First-principles data

AlAgAu2(110) slab [P4/mmm, #123], 4.4 Å film; GGA-PBEsol; N(E) within ~0.2 eV of EF 0.527 states/eV per atom
Co2Pd2Ni [R3m], (11-20) surface, 6.5 Å film; HSE12s (remark: doubtful: the run may have ended in a false, metastable or unconverged electronic or spin state); N(E) within ~0.2 eV of EF 0.219 states/eV per atom; spin polarisation in the vicinity of the Fermi level 7.64 %; maximum spin magnetic moment on a single atom 2.410 μB
CuSrP(11-20) slab [P-6m2, #187], 14.1 Å film; GGA-PBEsol; N(E) within ~0.2 eV of EF 0.142 states/eV per atom
Sc2ZrPd [P4/mmm], (110) surface, 7.0 Å film; r²SCAN+SOC; N(E) within ~0.2 eV of EF 1.193 states/eV per atom